| crystal | space group | case | functional | remark | result |
|---|---|---|---|---|---|
| W/W5Si3/W sandwich with bcc (110) leads and ~10 Å of melt-quenched W5Si3 | - | 3 small samples computed, value for the lowest in energy, bottom layer written first and top layer last, close-packed atomic rows parallel | RPBE | the same calculation in r2SCAN missed its lab check; a learned potential made the glass; the film has at least partly crystallized | rigid W_sep at the weakest rigid cut 4.35 J/m2; work of separation with relaxation, at the weakest rigid cut 3.35 J/m2; rigid W_sep at the lower W/W5Si3 interface 5.56 J/m2; W_sep (rigid), W5Si3 to upper W 5.06 J/m2 |
| the reaction NH3* + Cl* → NH2* + HCl* on Co/Si-terminated CoSi(100) | - | - | rev-vdW-DF2 | not checked against measurements | reaction energy for separately adsorbed reactants and products 1.00 eV |
| m-zirconium(IV) oxide | - | lithium on the zirconium site (Li_Zr), total magnetic moment 1 μB for q = -2 and 0 μB for q = -3 | DD-r2SCAN | one charge is never the lowest (negative U); the host also self-traps holes; such values missed their lab check | E_abs for hole photoemission to the valence band from q = -2 (vertical) 3.34 eV |
| underdense amorphous InGaZnO4 of density 5.53 g/cm³ | - | O atom (bonded to 1 In, 1 Ga and 2 Zn; 3.82 Å from the defect) at interstitial H (charge -1; as H on metal; nearest metals In at 1.8 Å, In at 2.0 Å, In at 3.3 Å, Zn at 3.4 Å and Ga at 3.4 Å) | HSE06 on r2SCAN geometries | such values missed their lab check; a learned potential made the glass; usually not the lowest form at this charge; the sign means little, as η is near 1 | ¹⁷O C_Q -2.88 MHz |
| a-InGaZnO (In:Ga:Zn = 1:4:1) | - | Zn atom (bonded to 4 O at 1.92 to 2.28 Å), no defects, quench #1 | HSE06 on r2SCAN geometries | such values missed their lab check; a learned potential made the glass | ⁶⁷Zn C_Q 33.9 MHz |
| Ta(NH3)Cl2* dissociation to Ta(NH2)Cl2* + H* over ε-TaN(10-11) with N termination | - | - | rev-vdW-DF2 | - | stretched N-H bond length in the TS geometry (bond breaking) 1.36 Å; ν‡ (magnitude of the imaginary frequency, fixed slab) 1335 cm-1; net Bader charge of the adsorbate at the transition state 0.50 e; ZPE(TS) − ZPE(reactant state) -0.17 eV |
| an isolated pair of neutral Ti and Mo atoms | - | lowest electronic state found, the interaction energy over the bare nuclei's repulsion | scalar-relativistic r2SCAN | not checked against measurements | screening function of the repulsive pair potential at 0.25 Å 0.180; screening function of the repulsive pair potential at 0.3 Å 0.144; screening function of the repulsive pair potential at 0.35 Å 0.113; screening function of the repulsive pair potential at 0.4 Å 0.0896; screening function of the repulsive pair potential at 0.45 Å 0.0724; screening function of the repulsive pair potential at 0.5 Å 0.0591 |
| tetragonal (P42/nmc) Hf0.5Zr0.5O2 co-doped with 6.25 at.% Sc and 6.25 at.% Ta (cation basis) | - | no applied stress, one SQS realization with cell contents Hf14Zr14Sc2Ta2O64 | HSE06 on r2SCAN+rVV10 geometries | the same calculation in r2SCAN+rVV10 missed its lab check | relative energy with respect to the ferroelectric Pca2_1 phase 54.3 meV per formula unit |
| [Ce(C6H4O2)(H2O)7]⁺(aq) | - | tricapped trigonal prismatic, doublet, ligand bound by 2 phenolic O; ligand, in any protonation state: catecholate | ωB97M-V/SMD//B3LYP-D4 with no outer waters | - | Ce IAO atomic charge 1.39 e; intrinsic atomic orbital charge on the catecholate ligand -1.26 e; average intrinsic atomic orbital (IAO) charge per coordinated water molecule 0.12 e; partial charge on the most positive H atom from intrinsic atomic orbital analysis 0.426 e; spin population ρs(Ce) 1.01 |
| initially bare Au(100), after adsorbing 5.9 Br per nm² | - | reaction 1/2 Br2(g) → Br(surface), 1.34 nm² cell | rev-vdW-DF2//r2SCAN+rVV10 | r2SCAN+rVV10 missed its lab check | integral reaction energy at this coverage, averaged from zero coverage -1.21 eV; mean ΔE_rxn from 3.0 nm⁻² up to this coverage -1.14 eV |
| wurtzite Al0.75Sc0.25N doped with Be on 12.5% of cation sites and charge-compensated by vacancies on 4.17% of the N sites | - | no applied stress, one SQS realization with cell contents Al30Sc12Be6N46 | HSE06 on r2SCAN+rVV10 geometries | this method missed its lab check | theoretical band gap (counting any defect levels) 3.33 eV |
| clean (0001) surface of cobalt | - | surface Co atom (bonded to H and 9 Co, and to B of the adsorbate; level with the adsorbate-free surface's top heavy atom; one of 2 alike) beside reacted B2H6 (split into B2H5 (on Co) and H (on Co)), adsorbed at a surface density of 1.19 × 10¹⁴ per cm² | r2SCAN on r2SCAN+rVV10 geometries | other products may be lower | ground-state partial charge on Co from Bader analysis 0.06 e; Bader charge on Co in the core-hole state, including the charge of the hole -0.04 e; Co local magnetic moment (spin part, ground state) 1.66 Bohr magnetons; spin magnetic moment localised on the cobalt site with the core-level vacancy present 0.45 Bohr magnetons |
| breaking of the Si-O bond of Si(OH)2-O by H3PO4 under aqueous conditions in strained SiO2 modeled as the cyclic cluster Si(OH)2O(SiH2O)2 | - | microsolvated by 3 extra waters, 1 mol/L etchant, associative route | ωB97M-V/C-PCM//B3LYP-D4 | this method missed its lab check; the change with temperature is unreliable | log₁₀(k_TST/s⁻¹) per bond (80 °C, [etchant] = 1 M) -1.1; log₁₀(k_TST/s⁻¹) per bond (160 °C, [etchant] = 1 M) -0.6 |
| gaseous MoCl4(SH) | - | name: tetrachloro(sulfanyl)molybdenum | ωB97M-V//ωB97X-D3(BJ) | not checked against measurements | adiabatic IE to a weakly bound cationic complex of fragments 8.33 eV |
| wurtzite GaN with Y on 33.3% of the cation sites | - | (0001) film at -2% biaxial strain, one quasi-random Ga32Y16N48 cell | r2SCAN+rVV10 | - | average Born effective charge of Ga perpendicular to the c axis 2.68 e; mean Z*zz of Ga (z ∥ c) 2.78 e; average Born effective charge of Y perpendicular to the c axis 3.25 e; mean Z*zz of Y (z ∥ c) 3.39 e; average Born effective charge of N perpendicular to the c axis -2.87 e; mean Z*zz of N (z ∥ c) -2.98 e |
| bare Si0.5Ge0.5(100) in the p(2×2) buckled-dimer reconstruction | - | surface Ge atom (bonded to Si and 2 Ge; level with the surface's top heavy atom) | PBEsol ΔSCF on r2SCAN+rVV10 geometries | one random arrangement of the alloy; a 3p hole stands in for the 3d one | Ge 3d5/2 BE (vs. E_vac, one-point calibration to experiment) 33.48 eV; EB(Ge 3d5/2) − EB(substrate Ge 3d5/2) -0.45 eV |
| reaction Mo(Cp)* → Mo(cyclo[CCHCHCHCH])* + H* on Mo(110) | - | - | rev-vdW-DF2 | this method missed its lab check; the barrier may be too low, as DFT didn't follow the whole path | forward barrier Ea,fwd, referenced to the adsorbed reactant 0.75 eV |
| gaseous TiCl3(NMe2) | - | name: trichloro(dimethylamido)titanium | ωB97M-V without VV10//ωB97X-D3(BJ) | - | permanent electric dipole moment 4.11 D |
| the reaction AlH(CH3)Cl* → Al(CH3)Cl* + H* on Al/Ir-terminated IrAl(110) | - | - | RPBE//rev-vdW-DF2 | a bond is so stretched that an adsorbate may be little more than its pieces; no saddle was found on the path | proposed-path barrier height above the adsorbed initial state 0.21 eV |
| beta-trisilicon tetranitride | #176 | carbon-oxygen pair (C_N–O_i), charge +2, spin 1/2, on the N site with 3 Si at a mean 1.73 Å, about C1 symmetry, nucleus: Si with 4 N at 1.70 to 1.92 Å, 2.75 Å from the atom with the most spin | HSE06 | - | atomic spin population (Voronoi partitioning) 0.024 electrons; s-projected spin magnetization within the atom's PAW sphere 0.006 electrons; p-projected spin magnetization within the atom's PAW sphere 0.009 electrons; Nd↑ − Nd↓ in the atom's PAW sphere 0.004 electrons |
| missing N atom near the interface of an Al2O3 film on GaN(0001) | - | 1.5-Å depth in GaN relative to interface 1, (0001) (Ga-polar) GaN face adjoining Al2O3, bonded to 4 Ga atoms | HISS | one site in one model; the defect moves or rebonds away from this site; includes a wider rearrangement of the stack; the same calculation in HSE06 missed its lab check | energy of the +1/-1 transition level relative to the valence-band edge of GaN 3.90 eV |
| the gas-phase ion-pair formation e⁻ + TaCl2Br → TaCl2⁺ + Br⁻ + e⁻ | - | - | B2GP-PLYP-D3(BJ)//ωB97X-D3(BJ) | not checked against measurements; a ground state's spin is unsure | 0 K thermochemical limit for the reaction 8.59 eV |
| the gas-phase dissociation PH2(NMe2) → PH(NMe2) + H | - | - | r2SCAN-D4//ωB97X-D3(BJ) | not checked against measurements | BDE at 0 K 2.97 eV |
| OH-terminated amorphous SiO2 (4.1 OH nm⁻²) | - | Si atom (in C6H16NSi; bonded to N and 2 C, and to O of the surface) of the adsorbed product of the step O-H* + SiMe3(NEt2) → O-SiMe2(NEt2)* + CH4, adsorbed at a surface density of 0.69 × 10¹⁴ per cm² | r2SCAN+rVV10 | one small patch, and a learned potential made the glass; the surface is metastable, as it has a lower form; the product may have lower forms | bonded Si–N distance 1.76 Å; shortest Si-C bond distance 1.85 Å; largest bond length d(Si–C) 1.86 Å; Si(adsorbate)-O(surface) bond distance 1.64 Å; z − z(top heavy atom of the adsorbate-free surface) 0.9 Å |
| the aqueous equilibrium [Cu(H2O)4]⁺ + C2H3N3 ⇌ [Cu(C2H3N3)(H2O)2]⁺ + 2 H2O | - | ligand, in any protonation state: 1,2,3-triazole | LC-ωPBE-D3(BJ)/SMD//B3LYP-D4 with no outer waters | the same calculation in ωB97M-V/SMD missed its lab check; the method's mean absolute error on like measurements is 8.8 log units | log K for binding at 25 °C 6.8 |
| K adatom on free-standing 1L 1H-MoS2 with a V_Mo + 3V_S defect complex of adjacent sites, cut from the upper face | - | at the top of the penetration barrier | r2SCAN+rVV10 | - | height above the mid-plane of the sheet -0.41 Å; K Bader charge 0.72 e; Hirshfeld atomic spin moment, K 0.02 Bohr magnetons; net magnetic moment (spin) 1 Bohr magnetons; shortest K–S distance d_min 2.74 Å; shortest K–Mo distance d_min 3.17 Å |
| splitting of the silicon–bromine bond of Si(SiH3)3–Br (a cluster mimicking silicon etched with a halogen) by OH⁻ in water | - | reactants plus 3 explicit H2O, etchant conc. 1 M, direct non-adduct route | DLPNO-CCSD(T)/CBS//B3LYP-D4 plus ωB97M-V/SMD solvation | this method missed its lab check; no saddle was found, so a constrained structure stands in for it; in ωB97M-V/SMD it lies below a neighboring minimum, so is no barrier from that side | G(TS) − G(separated reactants) at 25 °C for forming Si-O, breaking Si-Br and transferring H 35.5 kJ mol⁻¹ |
| polar orthorhombic (Pca21) Hf0.5Zr0.5O2 with Ca on 3.12% of the cation sites and compensating vacancies on 1.56% of the O sites | - | (001) film at +1% biaxial strain, one quasi-random Zr16Hf15CaO63 cell, lowest unconstrained path found for polarization reversal in 32 formula units | r2SCAN | not checked against measurements; the path passes a structure below both polar states | energy barrier for polarization reversal 21.3 meV per formula unit |
| the aqueous cleavage of the Ga-As bond of Ga(OH)2(H2O)-AsH2 (a cluster model of GaAs) by acid hydrolysis with H3O⁺ | - | 3 further explicit waters, etchant at 1 mol/L, hydrolysis | r2SCAN-D4/SMD//B3LYP-D4 | this method missed its lab check; in ωB97M-V/SMD it lies below a neighboring minimum, so is no barrier from that side; includes the metal's uptake of water; the metal may hold too few waters | Gibbs free energy change ΔG on going from the separated reactants to the second TS (Ga–As scission) at 25 °C 3.8 kJ mol⁻¹ |
| amorphous gallium-zinc oxide (1:2 Ga:Zn) | - | O atom (bonded to 3 Zn; to 4 Zn without the defect; 3.17 Å from the defect) at an O vacancy (charge 0; the missing O was bonded to 1 Ga and 3 Zn; nearest metals Zn at 1.5 Å, Ga at 1.7 Å, Zn at 2.0 Å, Zn at 3.1 Å and Zn at 3.2 Å) | LAK on r2SCAN geometries | such values missed their lab check; a learned potential made the glass; the sign means little, as η is near 1 | ¹⁷O C_Q -3.84 MHz |
| solid Ga(C7H11N2)(Me)2 (C7H11N2 has SMILES CN(C)Cc1ccc[n-]1) | - | molecular crystal, space group P21/c, 4 formula units per primitive cell, hypothetical packing copied from the Al analogue | rev-vdW-DF2 | - | mass density 1.386 g cm⁻³; length of the unique-axis lattice vector 8.952 Å |
| OH-terminated bixbyite In2O3(111) with a bridging OH density of 3.4 nm⁻² | - | surface In atom (bonded to 5 O; 1.5 Å below the adsorbate-free surface's top heavy atom) beside the adsorbed product of the step O-H* + Hf(NEtMe)4 → O-Hf(NEtMe)3* + HNEtMe, adsorbed at a surface density of 0.56 × 10¹⁴ per cm² | HSE06 ΔSCF on r2SCAN+rVV10 geometries | its lab check passed, but had no case like this; the product may have lower forms; less sure, as electrons probably drifted into a level that the hole pulls down | EB(In 3d5/2) − EB(substrate In 3d5/2) 0.51 eV |